## Ge1 Hf2 O8 Si1 (P2/c), superlattice period 2 + 2
DFT-HSE06 results
volume: 11 Å³ per atom